DFT-r2SCAN gives a complex of one oxygen vacancy and added NH near the boundary between an amorphous SiO2 film and the underlying amorphous InGaZnO4 (atomistic model 2) (3.2 angstroms inside the InGaZnO4 (amorphous) from interface 1) (remark: one site in one model; a metastable level in HSE06; the glass itself may hold the carrier; the passivant doesn't stay bonded at the defect; includes a wider rearrangement of the stack; the same calculation in HSE06 missed its lab check) an E(+2/+1) − EV, with EV of amorphous InGaZnO4 of 0.06 eV and an E(+1/0) − EV, with EV of amorphous InGaZnO4 of 0.02 eV.